Computed values

Compound  Space group  System  Theory  Result
Sn6Au3NiPd2(100) surface  C2/m  t_film = 10.8 Å  r2SCAN meta-GGA  surface energy 0.82 J/m²
TiRuNiAl  F-43m  neutral Ti-on-Ni antisite, 32-atom cell  r2SCAN meta-GGA  density of states within about 0.4 eV of the Fermi level 0.631 states/eV per atom
CuAsSe2(100) surface  Pna2_1  t_film = 7.6 Å  HISS  electron affinity 4.55 eV
VNb2S6  P-31m  -  r2SCAN+D3(BJ)  volume 19.0 Å³ per atom